Simulation summary

| formula | system | method | remark | core-level Mo 3d5/2 binding energy (from the Fermi level, calibrated to one measured line) [eV] | core-level Mo 3d5/2 binding-energy shift (relative to the substrate's own line) [eV] |
|---|---|---|---|---|---|
| pristine molybdenum (110) substrate | surface Mo atom (bonded to 10 Mo, and to O and C of the adsorbate; level with the adsorbate-free surface's top heavy atom; one of 3 alike) beside intact adsorbed tricarbonyl(2,3-dimethylbutadiene)ruthenium, areal coverage of 0.89 per square nanometer | RPBE ΔSCF on r2SCAN+rVV10 geometries | its lab check passed, but had no case like this; at best metastable, as a reacted form is lower | 227.84 | -0.06 |